An H atom (neighbours In at 1.78 Å (which has 5 O), Zn at 1.89 Å (3 O); nearest O at 2.53 and 2.66 Å) at an O vacancy holding two H (charge 0; as two H on metals; the missing O was bonded to 2 In and 1 Ga; nearest metals Ga at 1.8 Å, In at 2.3 Å, Zn at 2.8 Å, In at 2.9 Å and Zn at 3.5 Å) in amorphous InGaZnO4 cooled from the melt at 270 K/ps was studied in LAK on r2SCAN geometries (remark: such values missed their lab check, which had only other elements; a learned potential made the glass; includes a lasting rearrangement of the glass), where its nuclear quadrupole coupling constant C_Q of ²H equals 0.064 MHz and its quadrupolar asymmetry equals 0.12.
Within r2SCAN+rVV10//rev-vdW-DF2, Mo(C2H4)Cl4/Mo(110) (remark: the same calculation in rev-vdW-DF2 missed its lab check; some starts fell apart, so it may be short-lived) is found to have a ΔE_form (ref. Mo(s), CH4(g), HCl(g), H2(g)) of -5.01 eV.